First-principles data

| formula | system | method | remark | result |
|---|---|---|---|---|
| (2×2)-O_hcp/Ru(0001) at θ_O = 0.25 | C atom (bonded to 3 H and O) of intact adsorbed MeOH, surface coverage 0.99 nm⁻² | RPBE ΔSCF on r²SCAN+rVV10 geometries | not checked against measurements | core-level C 1s binding-energy shift (relative to C bonded to 3 H and O in gaseous MeOH, after adding the adsorbate-free surface's work function) -1.11 eV |
| dehydrated amorphous SiO2 surface exposing strained silicon atoms and bearing 1.4 free OH groups per square nanometer | C atom (bonded to 3 H and Si; C-Si 1.84 Å) of intact adsorbed SiMe3(OEt), surface coverage 0.69 nm⁻² | HSE06 ΔSCF on r²SCAN+rVV10 geometries | not checked against measurements; one small patch, and a learned potential made the glass; the surface is metastable, as it has a lower form | core-level C 1s binding-energy shift (relative to C bonded to 3 H and Si in gaseous SiMe3(OEt)) 0.20 eV |
| hydroxylated monoclinic HfO2(-111) surface (2.3 terminal OH/nm², 2.3 bridging OH/nm²) | C atom (in C6H15HfN2; bonded to 3 H and C; C-C 1.51 Å) of the adsorbed product of the step O-Hf(NEtMe)3* → O-Hf(NEtMe)(NMeCHMe)* + HNEtMe (earlier: Hf(NEtMe)4 binds at O-H and loses NEtMe as HNEtMe), surface coverage 0.76 nm⁻² | HSE06 ΔSCF on r²SCAN+rVV10 geometries | not checked against measurements; the product may have lower forms | C 1s core-level shift vs. C bound to 3 H and another C in gas-phase TEMAH -0.51 eV |